Cs2FeCl5 (P21/c), 57Fe Mössbauer spectrum / r2SCAN+rVV10 / iron isomer shift referenced to α-Fe foil: 0.30 mm/s / electric quadrupole splitting at the iron nucleus: -0.17 mm/s / EFG Vzz (Fe): -0.95 ×10²¹ V/m² / ηQ(Fe): 0.55 / μ_spin in the Fe atomic sphere: 3.79 μ_B